First-principles data

Ti$_{4}$MgN$_{5}$ (Immm); PET-MAD-S 1.6 (machine-learned potential); wavenumber of the lowest-lying optical phonon at the Brillouin zone centre (negative if imaginary) 181.9 cm⁻¹
ZrV2N (P4/nmm); PET-OMat-S (machine-learned potential); wavenumber of the lowest-lying optical phonon at the Brillouin zone centre (negative if imaginary) 104.4 cm⁻¹
Al$_{3}$CuRu$_{2}$ (P4/mmm); SevenNet-l3i5 (machine-learned potential); wavenumber of the lowest-lying optical phonon at the Brillouin zone centre (negative if imaginary) 89.86 cm⁻¹
WTaS$_{4}$ (P-6m2); rev-vdW-DF2; wavenumber of the lowest-lying optical phonon at the Brillouin zone centre (negative if imaginary) 17.39 cm⁻¹